Q: What does LDA on r²SCAN+rVV10 geometries give for the TiN/o-Hf0.5Zr0.5O2/TiN stack in short circuit ((001)-oriented Pca2_1 film, N-terminated (111) electrodes) (8 cation planes thick, ordered alloy, rock-salt TiN strained to fit the film, abrupt single-domain model, polarization counted from cubic fluorite, with 1 O added for each outermost cation at its top interface) (remark: not checked against measurements; an electrode reconstructed; sensitive to spin; such voltages were far off in lab checks, mostly with the wrong sign)?
A: The built-in bias V_bi (TE minus BE electron barrier, D = 0) is -0.19 V.

Task: estimate the PBEsol on r²SCAN+rVV10 geometries result for the short-circuited Ru/wz-AlN/Ru heterostructure with all layers (0001)-oriented (8 cation planes thick, hcp Ru strained to fit the film, abrupt single-domain model, with 1/3 N removed for each outermost cation at its top interface) (remark: not checked against measurements; a band edge may be pinned at the Fermi level; such voltages were far off in lab checks, mostly with the wrong sign).
Answer: built-in bias V_bi (TE minus BE electron barrier, D = 0) -1.56 V

Task: estimate the r²SCAN+rVV10 result for a Pca2_1 Hf0.5Zr0.5O2(111) ferroelectric capacitor with Rh(111) electrodes under short-circuit boundary conditions (6 cation planes thick, ordered alloy, fcc Rh strained to fit the film, abrupt single-domain model, polarization counted from cubic fluorite, with 1 O removed for each outermost cation at its top interface) (remark: not checked against measurements; such voltages were far off in lab checks, mostly with the wrong sign).
Answer: built-in bias V_bi (TE minus BE electron barrier, D = 0) -0.51 V

Task: estimate the TASK on r²SCAN+rVV10 geometries result for a short-circuited Mo(110)/Hf0.5Zr0.5O2(001)/Mo(110) capacitor with a polar Pca2_1 film (8 cation planes thick, ordered alloy, bcc Mo strained to fit the film, single domain, polarization counted from cubic fluorite, with Si in place of all the outermost cations at its top interface) (remark: not checked against measurements; an interface reacted; such voltages were far off in lab checks, mostly with the wrong sign).
Answer: built-in bias V_bi (TE minus BE electron barrier, D = 0) -0.22 V

Q: What does PBEsol on r²SCAN+rVV10 geometries give for a shorted capacitor of polar (Pca21) Hf0.5Zr0.5O2 (001) between Ta-ended TaN(111) electrodes (8 cation planes thick, ordered alloy, rock-salt TaN strained to fit the film, abrupt single-domain model, polarization counted from cubic fluorite, with 1/2 O added for each outermost cation at its top interface) (remark: not checked against measurements; an electrode reconstructed; such voltages were far off in lab checks, mostly with the wrong sign)?
A: The built-in bias V_bi (TE minus BE electron barrier, D = 0) is -0.39 V.